{"formula": "HfZrO4", "sg": "Pc", "case": "C on O's site next to La on Zr's site, polar orthorhombic phase, Hf and Zr in alternate (001) planes, charge 0, spin 1/2, on the O site with 1 Hf and 2 Zr at a mean 2.11 Å, about C1 symmetry, nucleus: Zr with 7 O at 2.00 to 2.45 Å and 1 C at 2.18 Å, 2.18 Å from the atom with the most spin", "xc": "HSE", "f-electron spin density integrated over the atomic PAW sphere [electrons]": 0.001}
{"formula": "alpha-quartz SiO2", "case": "Si-site Zr paired with Si-site Al (Zr_{Si}–Al_{Si}), charge 0, spin 1/2, about C1 symmetry, nucleus: Zr with 4 O at 1.90 to 2.03 Å, part of the defect, 2.03 Å from the atom with the most spin", "xc": "HSE", "remark": "HSE06, which gave the structure, may spread the hole too far", "f-electron spin density integrated over the atomic PAW sphere [electrons]": 0.001}